Computed values

Calculations on the (010) surface of WMo [Cmmm] (6.7 Å film) with DFT-PBEsol yield an average nearest-neighbor distance ⟨d_NN⟩ of 2.662 Å, a vertical distance between the film's topmost and bottommost nuclei of 4.315 Å and a shortest nearest-neighbor distance of 2.645 Å.
Calculations on the (110) surface of TaNbRu2 [P4/mmm] (6.5 Å film) with DFT-PBE yield a specific surface energy of 2.4 J/m².
Calculations on a freestanding sheet of GaIn5Se6 [Cm, monoclinic] (layer number N = 1) with r²SCAN+D3(BJ) yield a cleaving energy of 0.3 J/m².
With DFT-PBEsol, we obtain for Sn3GaIn2 [I-4m2, tetragonal] an electronic density of states near the Fermi level (within about 0.4 eV) of 0.581 states/eV per atom.